Calculated properties

| crystal | system | theory | core-level Mo 3d5/2 binding energy (from the Fermi level, calibrated to one measured line) [eV] | core-level Mo 3d5/2 binding-energy shift (relative to the substrate's own line) [eV] | initial-state part of the Mo 3d5/2 shift (relative to the substrate's own line) [eV] | final-state (screening) part of the Mo 3d5/2 shift (relative to the substrate's own line) [eV] |
|---|---|---|---|---|---|---|
| adsorbate-free Mo(110) | surface Mo atom (bonded to 10 Mo, and to O of the adsorbate; 0.1 Å above the adsorbate-free surface's top heavy atom) beside intact adsorbed NO, at a coverage of 0.89/nm² | r2SCAN ΔSCF on r2SCAN+rVV10 geometries | 227.83 | -0.07 | 0.08 | -0.15 |